DFT results

## bare TiN(100), bis(cyclopentadienyl)ruthenium adsorbed on a full inhibitor layer of acetylacetone (enol) (bound by Hacac → C5H7O2* + ½ H2; 3.4 per nm²), less one molecule per cell,, 1.78 nm² cell
r2SCAN+rVV10 results
shortest distance from the molecule's Ru to an inhibitor's H: 2.97 Å
elevation of the precursor's Ru above the highest non-hydrogen atom of the undisturbed layer: 2.9 Å
sum of the Bader net atomic charges over the adsorbed molecule: 0.01 e

## Ir(cyclo-CCHCHCHCH)(CO)₂* → Ir(CO)₂* + cyclo-CCHCHCHCH* on Ir(111)
r2SCAN+rVV10//rev-vdW-DF2 results
remark: this method puts whole depositions too far uphill
reaction energy relative to isolated adsorbed species, without coadsorbate interactions: 0.76 eV

## molecular H₂ trapped interstitially in an amorphous In/Ga/Zn oxide, In:Ga:Zn = 4:2:3, sites beside voids, averaged
HISS + transition-state theory with r2SCAN prefactors results
remark: a learned potential made the glass; not checked against measurements
log10 hop frequency per second over the lowest barrier taking H₂ to one H bonded to a metal plus a hydroxyl, charge 0, 100 °C: 5.9
log10 hop frequency per second over the lowest barrier taking H₂ to one H bonded to a metal plus a hydroxyl, charge 0, 250 °C: 7.7
log10 hop frequency per second over the lowest barrier taking H₂ to one H bonded to a metal plus a hydroxyl, charge 0, 400 °C: 8.8

## dissociative attachment of a free electron to SnHI₃ (gas phase, products SnI₃⁻ and H)
ωB97M-V//ωB97X-D3(BJ) results
remark: not checked against measurements
thermodynamic threshold energy at 0 K: -1.22 eV

## amorphous InGaZnO4 of low density (4.75 g/cm³), O atom (neighbours Ga at 1.85 Å (which has 3 O), Ga at 1.88 Å (4 O), In at 2.27 Å (5 O); 2.92 Å from the defect) at an O vacancy (charge +1; the missing O was bonded to 2 Ga and 1 Zn; nearest metals Ga at 1.7 Å, Ga at 1.9 Å, Zn at 2.3 Å, Ga at 3.6 Å and In at 3.8 Å)
HSE06 on r2SCAN geometries results
remark: not checked against measurements; a learned potential made the glass; this form is never the stable one in HSE06
¹⁷O Fermi contact term: -46.2 MHz
¹⁷O HFC tensor principal value of least magnitude: -35.9 MHz
¹⁷O hyperfine tensor eigenvalue of second-largest magnitude: -36.1 MHz
largest-magnitude ¹⁷O A-tensor principal component: -66.7 MHz

## single gas-phase pair of neutral P atoms, putative electronic ground state
scalar-relativistic r2SCAN results
HOMO energy at 1.5 Å: -6.88 eV
HOMO energy at 1.6 Å: -7.10 eV
HOMO energy at 1.8 Å: -7.38 eV

## TiSi2 (Fddd), He migration by the interstitial mechanism
r2SCAN+rVV10 on rescaled r2SCAN geometries results
remark: not checked against measurements
3D migration energy barrier Em without zero-point correction: 0.27 eV
ZPE-corrected 3D migration barrier (ZPE from r2SCAN): 0.23 eV

## a-In–Ga–Zn–O with cation ratio In:Ga:Zn = 3:1:2, O atom (neighbours Zn at 1.84 Å (which has 3 O), Ga at 1.86 Å (3 O), Zn at 2.13 Å (4 O); 2.45 Å from the defect) at an O vacancy (charge +1; the missing O was bonded to 1 In, 1 Ga and 2 Zn; nearest metals Ga at 1.9 Å, Zn at 2.0 Å, Zn at 2.4 Å, In at 2.6 Å and In at 3.4 Å)
HSE06 on r2SCAN geometries results
remark: not checked against measurements; a learned potential made the glass; this form is never the stable one in HSE06
¹⁷O Fermi contact term: -48.4 MHz
¹⁷O HFC tensor principal value of least magnitude: -35.8 MHz
¹⁷O hyperfine tensor eigenvalue of second-largest magnitude: -36.6 MHz
largest-magnitude ¹⁷O A-tensor principal component: -72.9 MHz

## amorphous HfO₂ surface bearing 6.7 OH groups per nm², reaction O-H* + GaMe3 → O-GaMe2* + CH4 (GaMe3 = trimethylgallium), 1.19 nm² surface unit cell
r2SCAN+rVV10 results
remark: one patch of a glass that a learned potential made
r(Ga–O) for the bond formed, product structure: 1.97 Å

## pyridine/Cu(111), clean surface, 1.14 intact molecules per nm²
vdW-DF2 results
remark: the same calculation in r2SCAN+rVV10 missed its lab check
adsorption energy E_ads (negative = exothermic): -0.59 eV

## Ti(NEt2)4 adsorbed on hydroxylated α-Al2O3(0001), with 15.3 bridging OH per nm², coverage 0.73 per nm², intact
ωB97M-V//r2SCAN+rVV10 results
remark: not checked against measurements
adsorption energy E_ads (negative = exothermic): -1.35 eV

## reaction RuCp2* → Ru(Cp)* + (Cp)* on Ru(0001) precovered with 1.9 (Cp) per nm², 1.59 nm² surface supercell
r2SCAN+rVV10//rev-vdW-DF2 results
remark: the same calculation in rev-vdW-DF2 missed its lab check on clean surfaces' barriers; DFT didn't follow the whole path
energy barrier for the surface reaction from the adsorbed initial state: 1.29 eV
ETS relative to the gas-phase reactant: 0.53 eV

## the reaction CHNH2* → NH2* + CH* on Co/Si-terminated CoSi(100)
harmonic transition-state theory on r2SCAN+rVV10//rev-vdW-DF2 results
remark: the same calculation in rev-vdW-DF2 missed its lab check on barriers; the energy of spin polarization is rev-vdW-DF2's; the slab's lower magnetic state isn't used
log10 of the reverse rate constant in s⁻¹ at 300 °C, per site at unit coverages: -2.9

## 6.25 cat.% Sn-doped tetragonal ZrO₂ (P42/nmc) with 1.56% uncompensated O vacancies per O site, unstressed, disorder represented by a single Zr₃₀Sn₂O₆₃ quasirandom cell
r2SCAN+rVV10 results
average effective coordination number of Sn: 4.9
mean interatomic distance from Sn to its bonded neighbors: 2.118 Å
average effective coordination number of Zr: 6.5
mean interatomic distance from Zr to its bonded neighbors: 2.146 Å
average effective coordination number of O: 3.2
mean interatomic distance from O to its bonded neighbors: 2.145 Å

## C at the Σ13(431)[1̄11] symmetric tilt GB in bcc Mo, interstitial solute, areal density 3.95 nm⁻²
PBEsol + Landauer transport results
remark: the same calculation in r2SCAN missed its lab check on pure metals' clean boundaries; the solute changed the boundary's structure; may not be converged
added area-specific resistance vs. the undoped boundary: 0.035 fΩ m²
ASR (area-specific resistance): 0.806 fΩ m²
electron reflection coefficient R (mean): 49.7 %
ballistic Landauer conductance per unit area: 0.6163 ×10¹⁵ S/m²

## a-In–Ga–Zn–O with cation ratio In:Ga:Zn = 5:1:3, O atom (bonded to 2 In and 3 Zn; 2.96 Å from the defect) at an O vacancy holding one H (charge +1; as H on metal; the missing O was bonded to 3 In and 1 Zn; nearest metals In at 2.0 Å, In at 2.4 Å, In at 2.5 Å, Zn at 2.9 Å and In at 3.4 Å)
DFT (r2SCAN) results
remark: such values missed their lab check; a learned potential made the glass; the structure isn't a minimum in HSE06
electric quadrupole coupling constant C_Q of the O-17 nucleus: -1.75 MHz
η (EFG): 0.40

## amorphous SiO₂ after drying, with 1.4 free OH/nm² and exposed, strained Si centers, C atom (in C3H6O; bonded to 3 H and C; 0.3 Å above the adsorbate-free surface's top heavy atom) of reacted acetone (inserted into a surface Si-O bond), surface concentration Γ = 0.69 nm⁻²
r2SCAN on r2SCAN+rVV10 geometries results
remark: one small patch, and a learned potential made the glass; the surface is metastable, as it has a lower form; other products may be lower
ground-state partial charge on C from Bader analysis: -0.01 e
final-state partial charge on C from Bader analysis, including the charge of the core hole: -1.10 e
adsorbate Bader electron gain in the core-hole state (overstates charge transfer): 0.16

## the reaction RuF4* → RuF3* + F* on Al-terminated RuAl(100) precovered with 5.6 CH3 per nm², 1.07 nm² cell
RPBE//rev-vdW-DF2 results
remark: the layer rearranges into a higher form than its reference, and a lower one may exist
energy barrier for the surface reaction from the adsorbed initial state: 0.61 eV
transition-state energy relative to the separately adsorbed products: 2.05 eV
ΔEa,app (covered − clean), with gas-phase reference states: 2.26 eV

## amorphous In-Sn-Zn oxide (In:Sn:Zn = 1:1:1)
TASK results
remark: a learned potential made the glass; not checked against measurements
mean conduction-band effective mass: 0.259 m_e

## metathesis reaction MoOF₄ + BH₃ → MoH(O)F₃ + BH₂F in the gas phase
r2SCAN-D4 on a saddle from the learned potential OrbMol-v2 results
remark: not checked against measurements; DFT didn't confirm this saddle
TS electronic energy relative to the isolated reactants (singlet surface, step 2 of 2): -45.6 kJ mol⁻¹

## rearranged form of bare β-Si3N4(0001), after replacing 2 N by 3 O at 2.0 places per nm², surface unit cell of 1.50 nm²
r2SCAN+rVV10 results
remark: a rebuilt layer, which a real surface needn't reach
VBM of the upper half of the slab vs. vacuum: -6.63 eV
LUMO energy of the top half of the slab with respect to the vacuum level: -2.94 eV

## gas-phase dissociation InH(NMe2)2⁺ → In(NMe2)2⁺ + H
ωB97M-V//ωB97X-D3(BJ) results
remark: not checked against measurements; a ground state's spin is unsure
E_diss at 0 K: 2.25 eV

## cubic Ge (Fd3̄m), under (111)[11̄0] shear, all other stress components relaxed
DFT-PBEsol results
true stress in shear at 21% strain: 5.49 GPa
true stress in shear at 22.5% strain: 5.52 GPa
true stress in shear at 24.5% strain: 5.46 GPa
true stress in shear at 28% strain: 5.26 GPa

## monoclinic P21/c Hf₀.₅Zr₀.₅O₂ with 12.5% cation-site Lu doping and 3.12% of O sites vacant for charge compensation, unstressed, disorder represented by a single Hf₁₄Zr₁₄Lu₄O₆₂ quasirandom cell
r2SCAN+rVV10 results
mean net Bader charge of Lu: 2.21 e
mean net Bader charge of Hf: 2.71 e
mean net Bader charge of Zr: 2.67 e
mean net Bader charge of O: -1.36 e